The (0 1 0) face of Al2MoTi (Imm2, no. 44) (12.6 Å film) was studied in optB88-vdW, where its calculated band gap equals 0.00 eV.

The (10-11) face of AlCu2Co2 (R-3m, no. 166) (6.6 Å film) was studied in r²SCAN, where its mean density of states in a window of roughly ±0.2 eV centred on EF equals 0.533 states/eV per atom, its electron spin polarization in an energy window around EF equals -40.38 % and its highest spin moment of any atom equals 1.876 μ_B.

Within r²SCAN, PtLa4 (I4/m, no. 87) is found to have a length of lattice vector a of 9.296 Å and a lattice parameter c of 3.794 Å.

Within PET-MAD-S 1.6 (machine-learned potential), a neutral vacancy on the Rh sublattice (V_Rh) in Zn3Rh2IrZr3 (P31m, no. 157) (27-atom cell, from the pure elements) is found to have an E_f of 2.70 eV.

The (001) surface of MgCo4Ge6 (I-42m) (4.3 Å film) was studied in r²SCAN, where its mean density of states in a window of roughly ±0.2 eV centred on EF equals 0.859 states/eV per atom.

The (1 0 0) face of Rb4CsBr5 (I4/mmm, no. 139) (9.8 Å film) was studied in HISS+SOC, where its calculated band gap equals 5.17 eV.

A Ni-for-Pt substitution (Ni_Pt) in L12 Pt3Co (1 in 24) was studied in r2SCAN+rVV10, where its mean density of states in a window of roughly ±0.4 eV centred on EF equals 0.775 states/eV per atom, its electron spin polarization in an energy window around EF equals -23.16 % and its highest spin moment of any atom equals 2.263 μ_B.

A two-dimensional crystal of AlNi5Se2 (I4/mmm, no. 139) (3 layers) was studied in HSE06+D3(BJ), where its mean density of states in a window of roughly ±0.2 eV centred on EF equals 0.277 states/eV per atom.